At the r²SCAN molecular dynamics level, one impact of a neutral 25 eV Ar atom on initially bare monoclinic HfO2(-111), after adding 5.3 HF per nm² (incident along the normal, on a line that passes 1.68 Å from H 0.8 Å below the top and 1.51 Å from O 1.7 Å below the top, slab at 0 K) (remark: the total energy wasn't well conserved; one trajectory, not a mean) shows a highest recoil energy among the slab's oxygen atoms of 2.07 eV, a highest recoil energy among the slab's hafnium atoms of 8.98 eV, a highest recoil energy among the slab's fluorine atoms of 0.27 eV and a highest recoil energy among the slab's hydrogen atoms of 0.25 eV.
At the r²SCAN molecular dynamics level, one impact of a neutral 5 eV Cl atom on reconstructed variant of F-bearing amorphous SiO2 (incident along the normal, on a line that passes 0.56 Å from F 1.4 Å below the top and 0.92 Å from Si 2.3 Å below the top, slab at 0 K) (remark: the total energy wasn't well conserved; one trajectory, not a mean; a learned potential made the glass) shows a highest recoil energy among the slab's oxygen atoms of 0.34 eV, a highest recoil energy among the slab's silicon atoms of 0.48 eV and a highest recoil energy among the slab's fluorine atoms of 2.77 eV.